Relaxed structures from a DFT study of the reaction Y-O-H* + ZnEt2 → Y-O-ZnEt* + C2H6 (next cycle's ligand exchange; following O-H* + YCp3 → O-Y(C5H5)2* + CpH and then O-Y(C5H5)2* + H2O → O-Y(C5H5)(OH)* + CpH and then O-Y(C5H5)(OH)* + H2O → O-Y(OH)2* + CpH; the grafted Y is bonded to three O and one OH of the surface) on α-cristobalite SiO2(101) with 4.9 single silanols per nm²

They can include metastable forms, forms that only their symmetry keeps from distorting, and reference structures, such as a clean host or a free molecule. Many lattices were held, and may come from another functional. Learned potentials proposed many of the starting structures, and made any amorphous part.

A slab (4 C, 27 H, 66 O, 32 Si, 1 Y and 1 Zn atoms), relaxed in r2SCAN+rVV10 with the first 40 atoms held:
131
Lattice="12.8567 0 0 -2.0524 12.6918 0 0 0 27.5" pbc="T T F"
H 7.08 2.814 6
H 3.353 5.987 6
H -0.375 9.16 6
H 8.755 12.333 6
H 1.73 0.184 6.474
H 10.859 3.357 6.474
H 7.132 6.53 6.474
H 3.405 9.703 6.474
O 5.86 1.102 7.332
O 2.133 4.275 7.332
O 11.262 7.448 7.332
O 7.535 10.621 7.332
Si 6.589 2.542 7.355
Si 2.862 5.715 7.355
Si -0.866 8.888 7.355
Si 8.264 12.061 7.355
Si 2.254 0.294 7.843
O 9.266 0.518 7.774
Si 11.383 3.467 7.843
O 5.539 3.691 7.774
Si 7.656 6.64 7.843
O 1.812 6.864 7.774
Si 3.929 9.813 7.843
O 10.942 10.037 7.774
O 0 2.816 7.898
O 9.129 5.989 7.898
O 5.402 9.162 7.898
O 1.675 12.335 7.898
Si 5.232 0.017 8.345
O 2.383 1.84 8.29
Si 1.505 3.19 8.345
O 11.512 5.013 8.29
Si 10.634 6.363 8.345
O 7.785 8.186 8.29
Si 6.907 9.536 8.345
O 4.058 11.358 8.29
O 7.806 2.577 8.414
O 4.078 5.75 8.414
O 0.351 8.923 8.414
O 9.48 12.096 8.414
Si 9.109 1.724 8.847
Si 5.379 4.895 8.845
O 10.411 2.676 8.866
O 6.679 5.852 8.863
Si 1.649 8.063 8.855
O 2.952 9.021 8.865
Si 10.777 11.235 8.856
O -0.774 12.19 8.867
O 5.285 0.623 9.841
O 10.676 7.02 9.813
O 6.879 10.184 9.831
O 1.532 3.781 9.853
O 5.191 4.296 10.326
O 1.455 7.462 10.34
O 10.544 10.663 10.348
O 8.921 1.175 10.357
Si 4.496 0.421 11.226
O 9.164 5.362 11.164
Si 9.977 6.765 11.237
O 1.656 11.71 11.236
O 0.039 2.143 11.275
Si 0.87 3.54 11.306
O 5.393 8.574 11.285
Si 6.229 9.954 11.289
O 3.566 1.697 11.507
O -0.129 4.772 11.626
O 8.958 7.975 11.555
O 5.247 11.195 11.673
Si 9.388 1.43 11.885
Si 5.651 4.555 11.855
Si 1.912 7.706 11.878
Si 11.034 10.836 11.885
O 7.122 3.932 12.117
O 3.374 7.074 12.148
O -0.36 10.203 12.079
O 10.818 0.759 12.185
O 5.788 6.13 12.174
O 2.031 9.276 12.204
O 9.524 2.991 12.265
Si 8.659 4.356 12.335
O -1.717 12.401 12.282
Si 12.382 1.097 12.407
O 11.121 6.743 12.378
Si 4.915 7.474 12.39
O 7.405 9.943 12.396
Si 1.173 10.639 12.395
O 5.614 0.41 12.451
O 1.984 3.501 12.485
Si -0.397 5.91 12.749
Si 8.719 9.058 12.739
Si 4.999 12.358 12.749
O 8.265 0.715 12.818
Si 3.383 2.716 12.786
O 4.587 3.811 12.802
O 0.848 6.939 12.831
O 9.986 10.057 12.846
O 8.868 5.121 13.763
O 1.404 11.275 13.832
O -0.257 1.755 13.885
O 5.131 8.062 13.885
O 3.389 1.875 14.138
O 8.384 8.272 14.125
H 0.64 1.689 14.238
H 9.715 4.974 14.206
O -0.741 5.212 14.181
H 8.628 7.336 14.161
H 6.046 8.158 14.184
O 4.62 11.852 14.256
H -0.342 4.352 14.357
H 7.74 11.744 14.469
Y 4.542 0.198 14.767
H 5.287 11.729 14.998
H 8.507 10.57 15.535
C 7.906 11.486 15.52
H 7.823 3.233 15.582
H 9.517 2.774 15.685
H 0.785 11.111 15.782
H 6.016 10.475 15.899
H 8.521 12.291 15.937
C 8.668 3.142 16.274
C 6.585 11.333 16.292
O 1.07 11.84 16.361
O 5.776 0.647 16.507
H 8.916 4.162 16.597
Zn 7.873 0.422 16.794
H 5.621 1.393 17.095
H 1.385 11.474 17.193
H 6.809 11.008 17.32
C 8.352 2.207 17.449
H 7.53 2.632 18.043
H 9.211 2.161 18.129

A slab (4 C, 27 H, 66 O, 32 Si, 1 Y and 1 Zn atoms), relaxed in r2SCAN+rVV10 with the first 40 atoms held:
131
Lattice="12.8567 0 0 -2.0524 12.6918 0 0 0 27.5" pbc="T T F"
H 7.08 2.814 6
H 3.353 5.987 6
H -0.375 9.16 6
H 8.755 12.333 6
H 1.73 0.184 6.474
H 10.859 3.357 6.474
H 7.132 6.53 6.474
H 3.405 9.703 6.474
O 5.86 1.102 7.332
O 2.133 4.275 7.332
O 11.262 7.448 7.332
O 7.535 10.621 7.332
Si 6.589 2.542 7.355
Si 2.862 5.715 7.355
Si -0.866 8.888 7.355
Si 8.264 12.061 7.355
Si 2.254 0.294 7.843
O 9.266 0.518 7.774
Si 11.383 3.467 7.843
O 5.539 3.691 7.774
Si 7.656 6.64 7.843
O 1.812 6.864 7.774
Si 3.929 9.813 7.843
O 10.942 10.037 7.774
O 0 2.816 7.898
O 9.129 5.989 7.898
O 5.402 9.162 7.898
O 1.675 12.335 7.898
Si 5.232 0.017 8.345
O 2.383 1.84 8.29
Si 1.505 3.19 8.345
O 11.512 5.013 8.29
Si 10.634 6.363 8.345
O 7.785 8.186 8.29
Si 6.907 9.536 8.345
O 4.058 11.358 8.29
O 7.806 2.577 8.414
O 4.078 5.75 8.414
O 0.351 8.923 8.414
O 9.48 12.096 8.414
Si 9.107 1.721 8.849
Si 5.38 4.896 8.849
O 10.408 2.676 8.867
O 6.681 5.853 8.863
Si 1.649 8.063 8.853
O 2.952 9.02 8.865
Si 10.777 11.236 8.854
O -0.775 12.19 8.866
O 5.281 0.624 9.843
O 1.524 3.788 9.848
O 10.657 7.015 9.819
O 6.902 10.2 9.82
O 8.917 1.145 10.348
O 5.205 4.334 10.348
O 1.455 7.452 10.334
O 10.541 10.656 10.341
Si 4.505 0.44 11.242
O 9.182 5.351 11.212
O 5.422 8.545 11.215
O 1.649 11.735 11.248
O 0.026 2.16 11.281
Si 0.861 3.554 11.303
Si 9.974 6.766 11.251
Si 6.229 9.943 11.257
O 3.584 1.724 11.522
O -0.138 4.791 11.614
O 8.947 7.968 11.58
O 5.199 11.146 11.629
Si 9.378 1.378 11.882
Si 5.649 4.579 11.885
Si 1.914 7.715 11.867
Si 11.041 10.841 11.873
O 3.383 7.097 12.143
O -0.358 10.199 12.065
O 10.823 0.738 12.179
O 7.118 3.959 12.162
O 5.79 6.151 12.244
O 2.04 9.288 12.167
O 9.491 2.942 12.256
O -1.703 12.407 12.26
Si 12.385 1.096 12.406
Si 8.67 4.329 12.366
O 11.126 6.768 12.386
Si 4.921 7.506 12.365
O 7.388 9.956 12.384
Si 1.173 10.645 12.391
O 5.632 0.419 12.459
O 1.98 3.534 12.47
Si -0.392 5.927 12.741
Si 8.709 9.083 12.734
Si 4.976 12.301 12.722
O 8.266 0.629 12.806
Si 3.369 2.739 12.802
O 4.573 3.842 12.818
O 0.859 6.947 12.829
O 9.98 10.074 12.835
O 8.929 5.019 13.825
O 5.145 8.221 13.818
O 1.409 11.237 13.837
O -0.251 1.735 13.888
H 9.85 4.997 14.131
O 8.345 8.344 14.142
O 3.341 1.923 14.158
O -0.756 5.227 14.17
H 6.055 8.196 14.15
O 4.653 11.682 14.218
H 0.638 1.649 14.258
H 8.691 7.452 14.272
H 4.719 10.723 14.326
H -0.303 4.404 14.387
H 5.865 2.582 14.673
H 7.594 2.86 14.708
Y 4.385 0.158 14.856
H 6.997 1.335 15.309
C 6.772 2.409 15.266
H 7.282 12.323 15.701
H 0.109 11.567 16.164
H 9.333 1.225 16.441
O 0.492 12.428 16.369
C 9.504 0.163 16.643
H 6.479 4.088 16.598
C 6.644 3.01 16.658
O 3.023 12.544 16.805
H 10.566 0.051 16.889
H 1.217 12.277 17.02
H 5.806 2.573 17.208
H 7.553 2.847 17.244
Zn 4.694 12.428 17.346
C 6.555 12.332 17.772
H 6.8 11.289 17.998
H 8.789 0.201 18.696

A slab (4 C, 27 H, 66 O, 32 Si, 1 Y and 1 Zn atoms), relaxed in r2SCAN+rVV10 with the first 40 atoms held:
131
Lattice="12.8567 0 0 -2.0524 12.6918 0 0 0 27.5" pbc="T T F"
H 7.08 2.814 6
H 3.353 5.987 6
H -0.375 9.16 6
H 8.755 12.333 6
H 1.73 0.184 6.474
H 10.859 3.357 6.474
H 7.132 6.53 6.474
H 3.405 9.703 6.474
O 5.86 1.102 7.332
O 2.133 4.275 7.332
O 11.262 7.448 7.332
O 7.535 10.621 7.332
Si 6.589 2.542 7.355
Si 2.862 5.715 7.355
Si -0.866 8.888 7.355
Si 8.264 12.061 7.355
Si 2.254 0.294 7.843
O 9.266 0.518 7.774
Si 11.383 3.467 7.843
O 5.539 3.691 7.774
Si 7.656 6.64 7.843
O 1.812 6.864 7.774
Si 3.929 9.813 7.843
O 10.942 10.037 7.774
O 0 2.816 7.898
O 9.129 5.989 7.898
O 5.402 9.162 7.898
O 1.675 12.335 7.898
Si 5.232 0.017 8.345
O 2.383 1.84 8.29
Si 1.505 3.19 8.345
O 11.512 5.013 8.29
Si 10.634 6.363 8.345
O 7.785 8.186 8.29
Si 6.907 9.536 8.345
O 4.058 11.358 8.29
O 7.806 2.577 8.414
O 4.078 5.75 8.414
O 0.351 8.923 8.414
O 9.48 12.096 8.414
Si 9.105 1.722 8.848
Si 5.38 4.895 8.847
O 10.41 2.673 8.868
O 6.681 5.851 8.863
Si 1.651 8.065 8.852
O 2.954 9.021 8.864
Si 10.777 11.237 8.856
O -0.776 12.192 8.866
O 5.284 0.637 9.834
O 10.666 6.989 9.832
O 6.912 10.193 9.822
O 1.518 3.78 9.85
O 8.891 1.161 10.349
O 5.193 4.32 10.337
O 1.468 7.468 10.341
O 10.549 10.67 10.352
Si 4.51 0.441 11.233
O 9.203 5.303 11.226
O 5.459 8.526 11.229
O 1.653 11.735 11.211
O 0.035 2.163 11.331
Si 0.878 3.553 11.314
Si 9.991 6.719 11.267
Si 6.254 9.93 11.266
O 3.586 1.721 11.519
O -0.132 4.787 11.619
O 8.965 7.921 11.601
O 5.225 11.129 11.637
Si 9.378 1.35 11.879
Si 5.66 4.552 11.869
Si 1.951 7.74 11.865
Si 11.051 10.83 11.886
O 10.827 0.689 12.102
O 7.123 3.902 12.111
O 3.411 7.103 12.135
O -0.339 10.204 12.066
O 5.82 6.122 12.221
O 2.064 9.309 12.182
O 9.512 2.906 12.305
O -1.713 12.387 12.323
O 5.64 0.403 12.436
Si 12.37 1.075 12.418
Si 8.661 4.282 12.369
O 11.137 6.704 12.412
Si 4.958 7.479 12.372
O 7.423 9.935 12.384
Si 1.193 10.669 12.379
O 2.005 3.554 12.466
Si -0.337 5.929 12.743
Si 8.73 9.046 12.745
Si 4.974 12.286 12.723
O 8.283 0.596 12.813
Si 3.381 2.738 12.8
O 4.588 3.834 12.817
O 0.89 6.972 12.829
O 10.008 10.03 12.841
O 8.851 4.997 13.829
O 5.176 8.151 13.839
O 1.42 11.31 13.807
O -0.259 1.633 13.931
H -0.376 2.577 14.09
O 3.353 1.927 14.151
H 9.72 4.898 14.236
O -0.547 5.182 14.188
H 8.648 7.391 14.247
H 6.084 8.16 14.177
O 8.372 8.312 14.156
O 4.588 11.685 14.201
H 6.051 2.007 14.407
H 4.993 10.88 14.555
Y 4.401 0.186 14.903
H 0.047 5.436 14.898
H 7.415 2.555 15.241
H 1.748 0.855 15.255
C 6.465 2.038 15.432
H 6.901 10.697 15.408
H -0.291 12.026 15.447
O 2.141 0.15 15.799
H 5.317 3.878 15.806
C 5.577 2.937 16.304
H 5.541 10.032 16.344
Zn 7.106 0.389 16.382
C 6.506 10.554 16.423
H 4.627 2.466 16.589
O 3.125 12.245 16.781
H 7.191 9.847 16.908
H 6.079 3.179 17.246
C 6.38 11.884 17.177
H 7.364 12.361 17.236
H 3.046 11.682 17.551
H 6.085 11.682 18.215

A slab (4 C, 27 H, 66 O, 32 Si, 1 Y and 1 Zn atoms), relaxed in r2SCAN+rVV10 with the first 40 atoms held:
131
Lattice="12.8567 0 0 -2.0524 12.6918 0 0 0 27.5" pbc="T T F"
H 7.08 2.814 6
H 3.353 5.987 6
H -0.375 9.16 6
H 8.755 12.333 6
H 1.73 0.184 6.474
H 10.859 3.357 6.474
H 7.132 6.53 6.474
H 3.405 9.703 6.474
O 5.86 1.102 7.332
O 2.133 4.275 7.332
O 11.262 7.448 7.332
O 7.535 10.621 7.332
Si 6.589 2.542 7.355
Si 2.862 5.715 7.355
Si -0.866 8.888 7.355
Si 8.264 12.061 7.355
Si 2.254 0.294 7.843
O 9.266 0.518 7.774
Si 11.383 3.467 7.843
O 5.539 3.691 7.774
Si 7.656 6.64 7.843
O 1.812 6.864 7.774
Si 3.929 9.813 7.843
O 10.942 10.037 7.774
O 0 2.816 7.898
O 9.129 5.989 7.898
O 5.402 9.162 7.898
O 1.675 12.335 7.898
Si 5.232 0.017 8.345
O 2.383 1.84 8.29
Si 1.505 3.19 8.345
O 11.512 5.013 8.29
Si 10.634 6.363 8.345
O 7.785 8.186 8.29
Si 6.907 9.536 8.345
O 4.058 11.358 8.29
O 7.806 2.577 8.414
O 4.078 5.75 8.414
O 0.351 8.923 8.414
O 9.48 12.096 8.414
Si 9.103 1.721 8.844
O 10.41 2.67 8.869
Si 5.381 4.896 8.852
O 6.682 5.853 8.862
Si 1.65 8.065 8.855
O 2.954 9.02 8.864
Si 10.778 11.237 8.856
O -0.776 12.193 8.866
O 5.283 0.631 9.838
O 10.662 7.005 9.823
O 6.923 10.195 9.819
O 1.513 3.77 9.856
O 8.87 1.144 10.334
O 1.459 7.475 10.345
O 5.216 4.339 10.354
O 10.552 10.676 10.354
Si 4.504 0.436 11.233
O 9.223 5.314 11.227
O 5.448 8.52 11.199
Si 6.244 9.923 11.249
O 1.64 11.735 11.215
Si 0.88 3.562 11.327
Si 9.988 6.744 11.259
O 0.042 2.167 11.359
O 3.591 1.724 11.516
O -0.117 4.803 11.627
O 8.947 7.937 11.582
O 5.206 11.123 11.595
Si 9.354 1.343 11.861
Si 5.669 4.573 11.893
Si 1.926 7.739 11.878
Si 11.036 10.839 11.893
O 10.799 0.666 12.08
O 3.394 7.116 12.14
O -0.354 10.222 12.096
O 7.139 3.951 12.162
O 2.043 9.309 12.198
O 9.499 2.896 12.27
O 5.798 6.144 12.264
O -1.736 12.398 12.334
O 5.635 0.387 12.44
Si 12.33 1.081 12.408
Si 8.694 4.296 12.38
O 11.139 6.769 12.393
Si 4.937 7.504 12.367
O 7.397 9.936 12.383
Si 1.183 10.676 12.393
O 2.014 3.558 12.474
Si 8.711 9.051 12.737
Si 4.972 12.262 12.7
O 8.267 0.586 12.804
Si 3.389 2.737 12.801
O 4.602 3.826 12.825
Si -0.372 5.941 12.752
O 0.874 6.965 12.838
O 9.982 10.044 12.839
O 8.957 4.985 13.837
O 5.155 8.243 13.807
O 1.431 11.331 13.813
O 12.473 1.765 13.887
O 3.362 1.907 14.145
H 9.877 4.973 14.143
O 8.348 8.313 14.143
O -0.724 5.242 14.184
H 6.056 8.215 14.165
O 4.638 11.609 14.173
H 8.679 7.416 14.273
H 4.8 10.667 14.332
H 6.1 1.99 14.36
H -0.204 4.47 14.433
H 12.04 1.318 14.62
Y 4.482 0.179 14.9
H 2.018 0.967 15.218
H 7.429 2.501 15.266
H 7.08 10.725 15.291
H -0.179 12.128 15.323
C 6.488 1.95 15.395
O 2.211 0.207 15.803
H 5.276 3.726 15.877
Zn 7.19 0.274 16.292
C 5.567 2.766 16.316
H 5.87 9.963 16.327
C 6.785 10.57 16.335
H 4.627 2.256 16.578
O 3.231 12.135 16.731
H 7.567 9.947 16.788
C 6.577 11.899 17.072
H 7.519 12.461 17.085
H 6.058 2.96 17.274
H 3.154 11.555 17.488
H 6.341 11.7 18.125

A slab (4 C, 27 H, 66 O, 32 Si, 1 Y and 1 Zn atoms), relaxed in r2SCAN+rVV10 with the first 40 atoms held:
131
Lattice="12.8567 0 0 -2.0524 12.6918 0 0 0 27.5" pbc="T T F"
H 7.08 2.814 6
H 3.353 5.987 6
H -0.375 9.16 6
H 8.755 12.333 6
H 1.73 0.184 6.474
H 10.859 3.357 6.474
H 7.132 6.53 6.474
H 3.405 9.703 6.474
O 5.86 1.102 7.332
O 2.133 4.275 7.332
O 11.262 7.448 7.332
O 7.535 10.621 7.332
Si 6.589 2.542 7.355
Si 2.862 5.715 7.355
Si -0.866 8.888 7.355
Si 8.264 12.061 7.355
Si 2.254 0.294 7.843
O 9.266 0.518 7.774
Si 11.383 3.467 7.843
O 5.539 3.691 7.774
Si 7.656 6.64 7.843
O 1.812 6.864 7.774
Si 3.929 9.813 7.843
O 10.942 10.037 7.774
O 0 2.816 7.898
O 9.129 5.989 7.898
O 5.402 9.162 7.898
O 1.675 12.335 7.898
Si 5.232 0.017 8.345
O 2.383 1.84 8.29
Si 1.505 3.19 8.345
O 11.512 5.013 8.29
Si 10.634 6.363 8.345
O 7.785 8.186 8.29
Si 6.907 9.536 8.345
O 4.058 11.358 8.29
O 7.806 2.577 8.414
O 4.078 5.75 8.414
O 0.351 8.923 8.414
O 9.48 12.096 8.414
Si 9.108 1.722 8.849
O 10.408 2.677 8.866
Si 5.379 4.896 8.852
O 6.681 5.851 8.863
Si 1.65 8.065 8.856
O 2.954 9.019 8.864
Si 10.778 11.236 8.856
O -0.776 12.192 8.865
O 5.271 0.629 9.841
O 1.525 3.799 9.842
O 10.643 7.003 9.825
O 6.916 10.193 9.818
O 8.918 1.149 10.349
O 1.451 7.484 10.349
O 10.56 10.654 10.347
O 5.196 4.34 10.353
Si 4.487 0.427 11.232
O -0.006 2.175 11.246
O 9.151 5.36 11.238
O 5.42 8.534 11.205
Si 6.223 9.936 11.244
O 1.632 11.722 11.221
Si 0.838 3.564 11.282
Si 9.956 6.769 11.26
O 3.564 1.708 11.523
O -0.155 4.805 11.588
O 8.941 7.984 11.586
O 5.188 11.145 11.572
Si 9.358 1.383 11.889
Si 5.622 4.576 11.898
Si 1.894 7.738 11.89
Si 11.03 10.859 11.887
O -0.37 10.233 12.13
O 10.807 0.758 12.201
O 7.089 3.959 12.185
O 3.365 7.125 12.162
O 2.011 9.304 12.232
O -1.721 12.433 12.242
O 9.461 2.946 12.27
O 5.754 6.146 12.27
O 5.617 0.393 12.443
Si 12.369 1.12 12.387
Si 8.64 4.333 12.391
O 11.11 6.769 12.393
Si 4.909 7.517 12.371
O 7.366 9.961 12.384
Si 1.167 10.682 12.416
O 1.95 3.53 12.457
Si -0.408 5.923 12.735
Si 8.693 9.097 12.74
Si 4.966 12.277 12.688
O 8.246 0.615 12.794
Si 3.333 2.729 12.793
O 4.541 3.824 12.819
O 0.84 6.945 12.834
O 9.955 10.099 12.836
O 5.146 8.257 13.811
O 1.451 11.356 13.823
O -0.216 1.784 13.856
O 8.897 5.017 13.851
H 0.705 1.718 14.144
O 3.259 1.911 14.15
H 6.059 8.235 14.139
O 8.321 8.359 14.145
H 6.045 2.045 14.249
H 9.817 4.998 14.157
O -0.752 5.184 14.15
H 4.745 10.636 14.246
O 4.654 11.597 14.157
H -0.381 4.303 14.28
H 8.676 7.473 14.289
Y 4.467 0.22 14.86
H 7.42 11.365 14.925
H 7.482 2.475 15.018
C 6.512 2.015 15.249
H 10.235 0.162 15.451
H 5.541 3.933 15.722
C 7.797 11.893 15.808
Zn 7.211 0.365 16.2
C 5.737 2.959 16.182
H 8.655 11.318 16.177
O 2.8 0.595 16.539
H 2.46 1.496 16.475
H 4.758 2.561 16.483
O 3.274 12.261 16.768
C 6.707 12.077 16.874
H 6.289 3.128 17.111
H 6.377 11.094 17.239
H 3.39 11.42 17.217
H 3.291 0.509 17.368
H 7.13 12.584 17.749

A slab (4 C, 27 H, 66 O, 32 Si, 1 Y and 1 Zn atoms), relaxed in r2SCAN+rVV10 with the first 40 atoms held:
131
Lattice="12.8567 0 0 -2.0524 12.6918 0 0 0 27.5" pbc="T T F"
H 7.08 2.814 6
H 3.353 5.987 6
H -0.375 9.16 6
H 8.755 12.333 6
H 1.73 0.184 6.474
H 10.859 3.357 6.474
H 7.132 6.53 6.474
H 3.405 9.703 6.474
O 5.86 1.102 7.332
O 2.133 4.275 7.332
O 11.262 7.448 7.332
O 7.535 10.621 7.332
Si 6.589 2.542 7.355
Si 2.862 5.715 7.355
Si -0.866 8.888 7.355
Si 8.264 12.061 7.355
Si 2.254 0.294 7.843
O 9.266 0.518 7.774
Si 11.383 3.467 7.843
O 5.539 3.691 7.774
Si 7.656 6.64 7.843
O 1.812 6.864 7.774
Si 3.929 9.813 7.843
O 10.942 10.037 7.774
O 0 2.816 7.898
O 9.129 5.989 7.898
O 5.402 9.162 7.898
O 1.675 12.335 7.898
Si 5.232 0.017 8.345
O 2.383 1.84 8.29
Si 1.505 3.19 8.345
O 11.512 5.013 8.29
Si 10.634 6.363 8.345
O 7.785 8.186 8.29
Si 6.907 9.536 8.345
O 4.058 11.358 8.29
O 7.806 2.577 8.414
O 4.078 5.75 8.414
O 0.351 8.923 8.414
O 9.48 12.096 8.414
Si 9.103 1.721 8.842
O 10.409 2.671 8.87
Si 5.382 4.896 8.852
O 6.682 5.854 8.862
Si 1.65 8.065 8.854
O 2.954 9.019 8.865
Si 10.779 11.238 8.858
O -0.776 12.194 8.865
O 5.282 0.622 9.842
O 10.649 7.004 9.826
O 6.929 10.199 9.815
O 1.515 3.775 9.853
O 8.863 1.138 10.328
O 1.449 7.478 10.344
O 5.226 4.341 10.357
O 10.564 10.68 10.36
Si 4.497 0.425 11.235
O 9.199 5.33 11.242
O 5.434 8.535 11.186
Si 6.231 9.94 11.238
O 1.615 11.734 11.212
O 0.032 2.168 11.34
Si 0.87 3.56 11.318
Si 9.977 6.754 11.265
O 3.599 1.726 11.515
O -0.125 4.803 11.616
O 8.944 7.952 11.599
O 5.198 11.145 11.568
Si 9.339 1.34 11.855
Si 5.661 4.583 11.9
Si 1.911 7.741 11.877
Si 11.033 10.86 11.904
O 10.786 0.666 12.075
O 3.382 7.122 12.135
O -0.364 10.237 12.139
O 7.126 3.96 12.202
O 2.027 9.31 12.204
O 9.485 2.897 12.252
O 5.786 6.157 12.262
O -1.742 12.42 12.333
Si 12.313 1.097 12.406
Si 8.689 4.299 12.389
O 11.132 6.768 12.396
Si 4.923 7.517 12.351
O 7.377 9.949 12.379
Si 1.179 10.685 12.409
O 5.611 0.351 12.457
O 2.003 3.552 12.468
Si -0.381 5.934 12.748
Si 8.696 9.079 12.739
Si 4.966 12.252 12.716
O 8.244 0.599 12.797
Si 3.382 2.74 12.793
O 4.586 3.839 12.825
O 0.864 6.96 12.838
O 9.965 10.072 12.841
O 5.139 8.272 13.789
O 1.472 11.343 13.819
O 12.437 1.798 13.875
O 8.967 4.953 13.857
O 3.346 1.907 14.137
H 9.895 4.958 14.142
H 6.044 8.241 14.137
H 4.715 10.524 14.137
O -0.731 5.219 14.174
O 8.321 8.364 14.156
O 4.71 11.496 14.156
H 8.701 7.495 14.332
H -0.254 4.406 14.379
H 11.855 1.451 14.565
H 6.815 2.152 14.699
Y 4.522 0.245 14.853
H 7.899 12.559 14.918
O 6.326 1.434 15.106
H 2.072 1.021 15.334
H 9.711 1.577 15.273
H -0.182 12.21 15.637
C 9.979 0.612 15.722
O 2.332 0.307 15.95
H 11.024 0.679 16.074
Zn 7.137 0.137 16.433
H 2.943 11.118 16.434
C 9.041 0.245 16.875
C 3.366 11.912 17.085
H 7.307 11.982 17.311
H 2.518 12.585 17.326
H 9.152 0.982 17.681
H 4.538 10.482 18.242
C 3.745 11.217 18.403
H 2.899 10.696 18.865
H 4.125 11.938 19.132

A slab (17 H, 66 O, 32 Si and 1 Y atoms), relaxed in r2SCAN+rVV10 with the first 40 atoms held:
116
Lattice="12.8567 0 0 -2.0524 12.6918 0 0 0 27.5" pbc="T T F"
H 7.08 2.814 6
H 3.353 5.987 6
H -0.375 9.16 6
H 8.755 12.333 6
H 1.73 0.184 6.474
H 10.859 3.357 6.474
H 7.132 6.53 6.474
H 3.405 9.703 6.474
O 5.86 1.102 7.332
O 2.133 4.275 7.332
O 11.262 7.448 7.332
O 7.535 10.621 7.332
Si 6.589 2.542 7.355
Si 2.862 5.715 7.355
Si -0.866 8.888 7.355
Si 8.264 12.061 7.355
Si 2.254 0.294 7.843
O 9.266 0.518 7.774
Si 11.383 3.467 7.843
O 5.539 3.691 7.774
Si 7.656 6.64 7.843
O 1.812 6.864 7.774
Si 3.929 9.813 7.843
O 10.942 10.037 7.774
O 0 2.816 7.898
O 9.129 5.989 7.898
O 5.402 9.162 7.898
O 1.675 12.335 7.898
Si 5.232 0.017 8.345
O 2.383 1.84 8.29
Si 1.505 3.19 8.345
O 11.512 5.013 8.29
Si 10.634 6.363 8.345
O 7.785 8.186 8.29
Si 6.907 9.536 8.345
O 4.058 11.358 8.29
O 7.806 2.577 8.414
O 4.078 5.75 8.414
O 0.351 8.923 8.414
O 9.48 12.096 8.414
Si 9.109 1.723 8.846
Si 5.38 4.894 8.847
O 10.409 2.678 8.867
O 6.679 5.854 8.863
Si 1.65 8.063 8.854
O 2.952 9.021 8.865
Si 10.777 11.236 8.853
O -0.774 12.19 8.867
O 5.281 0.627 9.839
O 1.533 3.795 9.845
O 10.664 7.021 9.815
O 6.875 10.192 9.83
O 8.931 1.15 10.349
O 5.211 4.297 10.331
O 1.457 7.456 10.337
O 10.539 10.659 10.342
Si 4.498 0.435 11.231
O 9.169 5.372 11.2
Si 9.979 6.776 11.247
O 1.66 11.721 11.239
O 0.049 2.157 11.273
Si 0.875 3.557 11.3
O 5.413 8.574 11.286
Si 6.231 9.964 11.292
O 3.566 1.712 11.506
O -0.132 4.785 11.614
O 8.963 7.987 11.577
O 5.235 11.188 11.694
Si 9.408 1.41 11.873
Si 5.666 4.555 11.863
Si 1.924 7.707 11.87
Si 11.051 10.842 11.869
O 7.135 3.934 12.149
O 3.387 7.075 12.134
O -0.35 10.192 12.053
O 10.843 0.751 12.181
O 9.538 2.975 12.228
O 5.804 6.132 12.176
O 2.047 9.278 12.181
O -1.685 12.407 12.257
O 5.62 0.43 12.448
Si 12.408 1.099 12.4
Si 8.679 4.34 12.355
O 11.13 6.764 12.381
Si 4.927 7.473 12.385
O 7.415 9.974 12.395
Si 1.181 10.636 12.384
O 1.994 3.538 12.469
Si -0.388 5.923 12.739
Si 8.728 9.09 12.74
Si 4.99 12.377 12.744
O 8.289 0.695 12.815
Si 3.381 2.733 12.786
O 4.596 3.817 12.805
O 0.863 6.94 12.83
O 9.998 10.083 12.845
O 8.928 5.036 13.811
O 1.389 11.25 13.829
O -0.218 1.738 13.882
O 5.138 8.065 13.881
O 3.349 1.905 14.138
H 9.844 5.005 14.129
O 8.382 8.345 14.148
H 0.679 1.659 14.235
O -0.75 5.22 14.168
H 8.69 7.434 14.247
H 6.053 8.124 14.188
O 4.598 11.895 14.269
H -0.319 4.38 14.363
Y 4.414 0.194 14.87
H 5.252 11.665 14.935
H 0.23 11.442 15.431
O 0.365 12.196 16.034
O 5.277 0.302 16.721
H 0.487 11.845 16.923
H 5.537 0.488 17.62
